Simulation summary

formula  symmetry  case  functional  remark  result
trigonal Sn₂Sb₂Te₅  P3̄m1  -  rVV10  -  lowest optical phonon frequency at Γ (imaginary shown as negative) 26.65 cm-1
rhombohedral Mo₂Si₃C₅  R3m  -1% equibiaxial strain in (0001)  SOGGA  -  DOS near E_F (about ±0.2 eV) 0.357 states/eV per atom; strain-induced change in total energy 3.236 meV atom⁻¹; average of the two in-plane principal stresses (tension taken as positive) -4.832 GPa
tetragonal BaAg₂GaS₄  I4̄2m  -  MACE-MPA-0 (machine-learned potential)  without LO-TO splitting  highest-frequency Γ mode without LO–TO splitting 305 cm-1
tetragonal VMo₃Cu₄Al₄  I4mm  P = 8 GPa  MACE-MPA-0 (machine-learned potential)  without LO-TO splitting  highest-frequency Γ mode without LO–TO splitting 329 cm-1
rhombohedral Sc₄In₃N₇  R3m  -  r2SCAN meta-GGA  without LO-TO splitting  highest-frequency Γ mode without LO–TO splitting 645 cm-1
tetragonal Mg₂ScAu  P4mm  -  r2SCAN+SOC  -  DOS near E_F (about ±0.2 eV) 0.417 states/eV per atom
Mg2Y6Ga3Si  I4mm  -  HISS  -  DOS near E_F (about ±0.4 eV) 0.469 states/eV per atom
tetragonal Ti₃ReNi₂  P4/mmm  +1.5% [100] uniaxial strain  r2SCAN+rVV10  -  DOS near E_F (about ±0.2 eV) 1.028 states/eV per atom; strain-induced change in total energy 1.725 meV atom⁻¹; tension-positive uniaxial stress 2.749 GPa